Calculated properties

Task: estimate the hybrid DFT (HSE06) result for a neutral Ni antisite on the Pt site (Ni_{Pt}) in HfPtNiZn (space group No. 119) (32-atom cell).
Answer: density of states within about 0.4 eV of the Fermi energy 0.311 states/eV per atom

Q: What does DFT (r2SCAN) give for Mg10LaPd2 (space group No. 2)?
A: The density of states within about 0.4 eV of the Fermi energy is 0.490 states/eV per atom.

Q: What does HSE03 give for Ru2CoNi2Al3 (space group No. 160)?
A: The density of states within about 0.4 eV of the Fermi energy is 0.363 states/eV per atom, the near-E_F spin polarization is -25.39 % and the highest spin magnetic moment among all atomic sites is 2.295 Bohr magnetons.

Q: What does optPBE-vdW give for Ti10CuSb5 (space group No. 5)?
A: The density of states within about 0.4 eV of the Fermi energy is 0.982 states/eV per atom.

Task: estimate the DFT-PBEsol result for a F substitutional on O (F_{O}) (site 4 of 8) in Ca3LaTi4O12 (space group No. 6) (1 in 24).
Answer: density of states within about 0.4 eV of the Fermi energy 0.274 states/eV per atom

Task: estimate the r2SCAN+SOC result for an In substitutional on Si (In_{Si}) in Y2Cu3Si (space group No. 25) (1 in 4).
Answer: density of states within about 0.4 eV of the Fermi energy 0.543 states/eV per atom

Task: estimate the DFT-PBEsol result for a Zr substitutional on Mo (Zr_{Mo}) in MoP (space group No. 156) (1 in 18).
Answer: density of states within about 0.4 eV of the Fermi energy 0.422 states/eV per atom

Task: estimate the r2SCAN+D3(BJ) result for As substituting for Se (site 3 of 5) in Mo3VSe7Te (space group Cm) (1 in 28).
Answer: density of states within about 0.4 eV of the Fermi energy 0.415 states/eV per atom

Q: What does LAK give for W2CoPt5 (space group No. 38)?
A: The density of states within about 0.4 eV of the Fermi energy is 0.690 states/eV per atom.

Task: estimate the r2SCAN-L result for La3Rh9P2 (space group No. 164).
Answer: density of states within about 0.4 eV of the Fermi energy 0.632 states/eV per atom

Task: estimate the DFT-PBEsol result for Sb substituting for Zr in rock-salt ZrN (space group Fm-3m) (1 in 16).
Answer: density of states within about 0.4 eV of the Fermi energy 0.307 states/eV per atom

Task: estimate the r2SCAN+rVV10 result for In substituting for Ag (8-fold site) in Mg5Ag4Cu (space group P4/mmm) (1 in 16).
Answer: density of states within about 0.4 eV of the Fermi energy 0.267 states/eV per atom

Q: What does DFT (r2SCAN) give for Ru10CuRh5Pt4 (space group Pm) (close pair)?
A: The density of states within about 0.4 eV of the Fermi energy is 1.110 states/eV per atom and the E_int of the pair (< 0 for attraction) is 0.063 eV.

Q: What does optB88-vdW give for an Al substitutional on Sn (Al_{Sn}) in MgLaSn (space group No. 194) (1 in 12)?
A: The density of states within about 0.4 eV of the Fermi energy is 0.391 states/eV per atom.

Task: estimate the HSE12s result for SrNiCuZn (space group No. 160).
Answer: density of states within about 0.4 eV of the Fermi energy 0.372 states/eV per atom

Task: estimate the DFT (r2SCAN) result for Hf3Ir2CuAl3 (space group No. 157).
Answer: density of states within about 0.4 eV of the Fermi energy 0.316 states/eV per atom

Task: estimate the DFT (LDA) result for a Bi substitutional on P (Bi_{P}) in YCo2P2 (space group No. 164) (1 in 12).
Answer: density of states within about 0.4 eV of the Fermi energy 0.702 states/eV per atom

Task: estimate the DFT (LDA) result for Ca3Pt2Ni7 (space group No. 166).
Answer: density of states within about 0.4 eV of the Fermi energy 1.073 states/eV per atom, near-E_F spin polarization -0.46 % and highest spin magnetic moment among all atomic sites 0.007 Bohr magnetons

Task: estimate the r2SCAN+D3(BJ)-ATM result for a neutral Mo vacancy (V_{Mo}) in ordered W0.75Mo0.25 (space group No. 12) (32-atom cell).
Answer: density of states within about 0.4 eV of the Fermi energy 0.476 states/eV per atom

Q: What does DFT (r2SCAN) give for an In substitutional on Si (In_{Si}) in Hf5Si3 (space group No. 193) (1 in 12)?
A: The density of states within about 0.4 eV of the Fermi energy is 0.451 states/eV per atom.

Task: estimate the r2SCAN+SOC result for Cd on a lattice site (Cd_{Zn}) (site 1 of 2) in Zn (space group No. 166) (16.7% Cd).
Answer: density of states within about 0.4 eV of the Fermi energy 0.250 states/eV per atom

Task: estimate the HISS result for a Na substitutional on Hf (Na_{Hf}) (site 2 of 2) in Hf2Zr2WC5 (space group No. 160) (1 in 6).
Answer: density of states within about 0.4 eV of the Fermi energy 0.258 states/eV per atom

Task: estimate the hybrid DFT (HSE06) result for a Pb substitutional on Sn (Pb_{Sn}) in Ag2MnSnS4 (space group No. 121) (1 in 4).
Answer: density of states within about 0.4 eV of the Fermi energy 0.007 states/eV per atom, net magnetic moment of the simulation cell (spin only) 20 Bohr magnetons and highest spin magnetic moment among all atomic sites 4.493 Bohr magnetons

Q: What does hybrid DFT (HSE06) give for a neutral Cu antisite on the Ti site (Cu_{Ti}) (next to 8 Al and 4 Ti) in Ti5Cu2Al3 (space group No. 2) (30-atom cell)?
A: The density of states within about 0.4 eV of the Fermi energy is 0.619 states/eV per atom.